Calculated properties

compound	symmetry	method	result
RbSrInTe3	Cmcm	r²SCAN+rVV10	average volume per atom 39.0 Å^3/atom
K2NaV5O14·5H2O	P-1	r2SCAN	calculated smallest direct gap 2.61 eV
YMgPt4Ga2	R-3m	r2SCAN	ΔH_f -0.91 eV per atom
SrUSn2S6	R3	r²SCAN+rVV10 shifted to the HSE06 gap	n(0) 3.09; clamped-ion dielectric permittivity ε(∞) 9.53; refractive index at 589 nm 2.58; birefringence in the long-wavelength limit 0.331; Δn at 589 nm 0.609; photon energy hν at the 1 per micron onset of direct absorption 1.51 eV
MnPd3Te8	C2/m	r²SCAN+rVV10	size of the spin moment per manganese atom with spin-orbit interaction included 3.72 μ_B
PtTiS4	P2/m	HSE06	calculated band-gap energy 1.19 eV
TiNb2S6	C2/m	r²SCAN+rVV10	second-order elastic constant C46 24.2 GPa
RbCr3Se3	P63/m	r2SCAN	largest magnetic moment from the spin density integrated over an atomic sphere 3.25 μ_B
HfV2MoO6	R3	r²SCAN+U shifted to the HSE06 gap	calculated E_onset − E_g 0.13 eV; photon energy hν at the 10 per micron onset of direct absorption 2.07 eV; coefficient of direct absorption for 589 nm light 44 per μm; ideal solar cell efficiency η (thickness L = 0.5 μm, direct absorption) 14.4 %
RbSiH5	Ima2	r²SCAN shifted to the HSE06 gap	n(0) 1.76; clamped-ion dielectric permittivity ε(∞) 3.09; refractive index at 589 nm 1.81; birefringence in the long-wavelength limit 0.105; Δn at 589 nm 0.128; Abbe number 20
RhCuZn4	Cmcm	r2SCAN	R(450 nm) 50 %; R(550 nm) 53 %; R(633 nm) 60 %; R(650 nm) 62 %
Mg4SnN4	P-1	r2SCAN	bandgap pressure coefficient α_P 9.5 meV/GPa; calculated dE_g/d ln V -1.12 eV; calculated direct-gap volume deformation potential a_V -1.12 eV; bulk modulus of elasticity 118 GPa
Zn2Ni3O8	C2/m	HSE06	calculated band-gap energy 2.32 eV
Ba5Sr2In5	R-3m	r2SCAN	Re(ε) at 633 nm -6.2; ε″(633 nm) 11
SrCuSi3	I4mm	r2SCAN	ΔH_f -0.28 eV per atom
Na3Ca2TaO6	C2/m	r²SCAN shifted to the HSE06 gap	n(589 nm, E ⊥ ab) 1.80; n (E ∥ b, λ = 589 nm) 1.85; refractive index along the a axis at 589 nm 1.86
Sr2IO5	C2	r2SCAN	electron mass parallel to the b-axis 1.9 m_e; conduction-band effective mass at 10° from [10−1] 2.3 m_e; conduction-band effective mass at 19° from [101] 6.2 m_e
ZrRhPdZn	F-43m	r2SCAN	average volume per atom 15.8 Å^3/atom
Ba2GeSe4	P21/m	r²SCAN+rVV10	CBM effective mass 0.54 m_e
Ag2CuO2	Immm	r²SCAN+U	magnetization M 0.00 Bohr magnetons per atom
Ba2In2Ge	C2/m	r2SCAN	N(E_F) 0.42 per eV per atom
NiPd3Ga2	Ibam	r2SCAN	worst-axis ρ_0λ 10.8 ×10⁻¹⁶ Ω m²
Sr2Rh2ZnGa	Ibam	r2SCAN	orbital-resolved DOS at E_F for Sr 4d (eV⁻¹ per Sr atom) 0.30; orbital-resolved DOS at E_F for Rh 4d (eV⁻¹ per Rh atom) 0.29; orbital-resolved DOS at E_F for Zn 3d (eV⁻¹ per Zn atom) 0.008; orbital-resolved DOS at E_F for Ga 4s (eV⁻¹ per Ga atom) 0.084; orbital-resolved DOS at E_F for Ga 4p (eV⁻¹ per Ga atom) 0.23
NaAg2PuBr6	R-3	r²SCAN+rVV10	magnetic moment at the Pu site 4.81 μ_B